Simulation summary

r²SCAN+rVV10 shifted to the HSE06 gap run on C₁₁H₁₀O₂ in P2₁, #4 finished: refractive index at long wavelengths = 1.85, electronic permittivity = 3.44, refractive index at 589 nm = 1.94, birefringence at long wavelengths = 0.137, birefringence at 589 nm = 0.159, Abbe number = 13
r²SCAN+U shifted to the HSE06 gap run on Rb₂Ni(CO₃)₂ in R3̄m, #166 finished: refractive index at long wavelengths = 1.66, electronic permittivity = 2.75, refractive index at 589 nm = 1.68, birefringence at long wavelengths = 0.169, birefringence at 589 nm = 0.181, Abbe number = 57
r²SCAN shifted to the HSE06 gap run on calcium aluminum sulfide (CaAl₄S₇) in Pmn2₁, #31 finished: refractive index at long wavelengths = 2.07, electronic permittivity = 4.28, refractive index at 589 nm = 2.13, birefringence at long wavelengths = 0.030, birefringence at 589 nm = 0.034, Abbe number = 24
r²SCAN shifted to the HSE06 gap run on Cs2KEuF6 in P-1 finished: refractive index at long wavelengths = 1.42, electronic permittivity = 2.02, refractive index at 589 nm = 1.43, birefringence at long wavelengths = 0.002, birefringence at 589 nm = 0.003, Abbe number = 120
r²SCAN shifted to the HSE06 gap run on NaCe3GeS7 in P63 finished: refractive index at long wavelengths = 2.30, electronic permittivity = 5.29, refractive index at 589 nm = 2.38, birefringence at long wavelengths = 0.021, birefringence at 589 nm = 0.028, Abbe number = 22
r²SCAN+rVV10 shifted to the HSE06 gap run on cesium cadmium phosphide (CsCd₄P₃) in P4/mmm, #123 finished: refractive index at long wavelengths = 3.08, electronic permittivity = 9.50, refractive index at 589 nm = 3.64, birefringence at long wavelengths = 0.067, birefringence at 589 nm = 0.305, onset of direct absorption at 1 per μm = 1.44 eV
r²SCAN+U shifted to the HSE06 gap run on Sr₃LaMn₂W₂O₁₂ in P2₁, #4 finished: refractive index at long wavelengths = 2.24, electronic permittivity = 5.00, refractive index at 589 nm = 2.40, birefringence at long wavelengths = 0.042, birefringence at 589 nm = 0.122, onset of direct absorption at 1 per μm = 2.03 eV
r²SCAN+U shifted to the HSE06 gap run on strontium cobalt zirconium oxide (Sr₂CoZrO₆) in Fm3̄m, #225 finished: refractive index at long wavelengths = 2.35, electronic permittivity = 5.52, refractive index at 589 nm = 2.54, onset of direct absorption at 1 per μm = 2.79 eV, calculated onset above band gap = 0.43 eV, onset of direct absorption at 10 per μm = 3.09 eV
r²SCAN shifted to the HSE06 gap run on rubidium potassium neptunium oxide (RbK₂NpO₅) in Immm, #71 finished: refractive index at long wavelengths = 1.84, electronic permittivity = 3.37, refractive index at 589 nm = 1.89, birefringence at long wavelengths = 0.037, birefringence at 589 nm = 0.019, Abbe number = 20
r²SCAN+rVV10 shifted to the HSE06 gap run on Rb₂SiBr₆ in Fm3̄m, #225 finished: refractive index at long wavelengths = 1.87, electronic permittivity = 3.49, refractive index at 589 nm = 1.92, onset of direct absorption at 1 per μm = 3.17 eV, calculated onset above band gap = 0.66 eV, onset of direct absorption at 10 per μm = 6.35 eV
r²SCAN shifted to the HSE06 gap run on Pb2SnO4 in P42/mbc finished: refractive index at long wavelengths = 2.17, electronic permittivity = 4.72, refractive index at 589 nm = 2.27, birefringence at long wavelengths = 0.017, birefringence at 589 nm = 0.016, Abbe number = 15 [lab value: refractive index 2.29 (lead-tin yellow type I, at 589 nm)]
r²SCAN shifted to the HSE06 gap run on rubidium platinum oxide (Rb₄PtO₄) in C2/m, #12 finished: refractive index at long wavelengths = 1.99, electronic permittivity = 3.96, refractive index at 589 nm = 1.94, birefringence at long wavelengths = 0.410, birefringence at 589 nm = 0.680, onset of direct absorption at 1 per μm = 1.51 eV
r²SCAN+U shifted to the HSE06 gap run on CuFeCrO4 in P4122 finished: refractive index at long wavelengths = 2.48, electronic permittivity = 6.17, refractive index at 589 nm = 3.06, birefringence at long wavelengths = 0.089, birefringence at 589 nm = 0.151, onset of direct absorption at 1 per μm = 2.28 eV
r²SCAN shifted to the HSE06 gap+SOC run on C₂H₅IN₆PbS in P2₁/c, #14 finished: refractive index at long wavelengths = 2.05, electronic permittivity = 4.20, refractive index at 589 nm = 2.15, birefringence at long wavelengths = 0.090, birefringence at 589 nm = 0.144, Abbe number = 14
r²SCAN shifted to the HSE06 gap+SOC run on LaBi₂O₄I in P4/mmm, #123 finished: refractive index at long wavelengths = 2.51, electronic permittivity = 6.32, refractive index at 589 nm = 2.80, birefringence at long wavelengths = 0.215, birefringence at 589 nm = 0.343, onset of direct absorption at 1 per μm = 1.87 eV
r²SCAN+U shifted to the HSE06 gap run on cobalt chromium oxide (CoCrO₃) in R3̄, #148 finished: refractive index at long wavelengths = 2.46, electronic permittivity = 6.05, refractive index at 589 nm = 2.58, birefringence at long wavelengths = 0.037, birefringence at 589 nm = 0.049, Abbe number = 15